{"formula": "(2×1)-O/W(110) with 1/2 ML of O at 3-fold sites", "case": "reaction [C4H9S]* + HfCl4 → Cl* + [C4H9S]HfCl3 at a full inhibitor layer of butanethiol (bound by BuSH → C4H9S* + ½ H2; 5.3 per nm²), in-plane cell area 1.70 nm²", "xc": "optB88-vdW//r2SCAN+rVV10", "remark": "not checked against measurements; from a constrained structure, not a true saddle", "energy of the transition state with respect to the separated reactants [eV]": 3.43, "ΔE‡ (from the adsorbed state) [eV]": 3.93}
{"formula": "bare TiN(100)", "case": "reaction [C5H7O2]* + Mo(cht)(CO)3 → [C5H7O2]Mo(cht)(CO)2* + CO (Mo(cht)(CO)3 = tricarbonyl(cycloheptatriene)molybdenum) at a full inhibitor layer of acetylacetone (enol) (bound by Hacac → C5H7O2* + ½ H2; 3.4 per nm²), 1.78 nm² cell", "xc": "rev-vdW-DF2//r2SCAN+rVV10", "remark": "not checked against measurements; from a constrained structure, not a true saddle", "energy of the transition state with respect to the separated reactants [eV]": 4.96}
{"formula": "bare Cu(111)", "case": "reaction Ru(EtCp)2 → Ru(EtCp)* + EtCp* (Ru(EtCp)2 = bis(ethylcyclopentadienyl)ruthenium) at a full inhibitor layer of butanoic acid (bound by nPrCOOH → C4H7O2* + ½ H2; 6.1 per nm²), 1.48 nm² cell", "xc": "r2SCAN+rVV10", "remark": "not checked against measurements; a surface atom is drawn up, over an unknown barrier; from a constrained structure, not a true saddle; the inhibitors move aside, over an unknown barrier", "energy of the transition state with respect to the separated reactants [eV]": 4.09, "ΔE‡ (from the adsorbed state) [eV]": 4.61}
{"formula": "amorphous SiO₂ with 4.1×10¹⁴ OH/cm²", "case": "reaction O-H* + Hf(NMe2)4 → O-Hf(NMe2)3* + HNMe2 (Hf(NMe2)4 = tetrakis(dimethylamido)hafnium) at a full inhibitor layer of (dimethylamino)dimethyl(octyl)silane (bound by SiMe2(nOct)(NMe2) + H* → SiC10H23* + C2H7N; 2.8 per nm²), in-plane cell area 1.45 nm²", "xc": "rev-vdW-DF2//r2SCAN+rVV10", "remark": "not checked against measurements; a higher saddle may lie on the way; an unconfirmed saddle; one patch of a glass that a learned potential made; the slab has a lower form", "energy of the transition state with respect to the separated reactants [eV]": 2.06, "ΔE‡ (from the adsorbed state) [eV]": 2.94}
{"formula": "amorphous HfO₂ with 6.7×10¹⁴ OH/cm²", "case": "reaction [C4H10O3Si]H* + HfCl4 → [C4H10O3Si]HfCl3* + HCl at a full inhibitor layer of butyltrihydroxysilane (bound by Si(nBu)(OH)3 + OH* → SiC4H11O3* + H2O; 4.2 per nm²), less one molecule per cell,, in-plane cell area 1.19 nm²", "xc": "optB88-vdW//r2SCAN+rVV10", "remark": "not checked against measurements; an unconfirmed saddle; one patch of a glass that a learned potential made; the reference layer relaxed to a lower form", "energy of the transition state with respect to the separated reactants [eV]": -0.44, "ΔE‡ (from the adsorbed state) [eV]": 1.19}
{"formula": "clean ruthenium (0001) surface", "case": "reaction Ru(acac)2(CO)2 → Ru(acac)2(CO)* + CO* (Ru(acac)2(CO)2 = bis(acetylacetonato)dicarbonylruthenium) at a full inhibitor layer of acetic acid (bound by AcOH → C2H3O2* + ½ H2; 7.6 per nm²), in-plane cell area 1.57 nm²", "xc": "r2SCAN+rVV10", "remark": "not checked against measurements; from a constrained structure, not a true saddle; its electronic state is in doubt; the inhibitors move aside, over an unknown barrier", "energy of the transition state with respect to the separated reactants [eV]": 5.62, "ΔE‡ (from the adsorbed state) [eV]": 6.17, "shift of the transition-state energy by the inhibitor, inhibited less uninhibited surface, each at its best site [eV]": 9.44}